Crystal  Space group  Functional  Energy of formation [eV/atom]  measured
GdCl3 (gadolinium chloride)  R-3c, rhombohedral  r2SCAN meta-GGA  -2.57  GdCl3 (P63/m): formation enthalpy = -245.5 kcal/mol (298 K)
KLi2BN2  I4/mmm, tetragonal  r²SCAN+rVV10  -0.89  -
intermetallic Pd3AuCd4  P4/mmm, tetragonal  r2SCAN meta-GGA  -0.40  -
Si6BiAs3  P-3m1  r²SCAN+rVV10  0.00  -
AlP (aluminum phosphide)  Cmc2_1, orthorhombic  HSE06 hybrid DFT  -0.69  AlP (zincblende, F-43m): formation enthalpy = -164.4 kJ/mol, or -0.8519 eV/atom (298.15 K)
GeNb3S6  P6_3/mcm, hexagonal  DFT (PBE)  -1.03  -
CaNi(SeO3)2  P2_1/c, monoclinic  r²SCAN+U  -1.57  -
RaCuSi2O6  P4/mmm  r²SCAN+rVV10  -2.70  -